Computed values

isolated Na atom on a suspended pristine InSe monolayer, at the highest point of the minimum-energy path through the sheet / r2SCAN+rVV10 (remark: the spin state depends on the k-mesh) / Hirshfeld atomic spin moment, Na: 0.00 Bohr magnetons / M_tot: 1 Bohr magnetons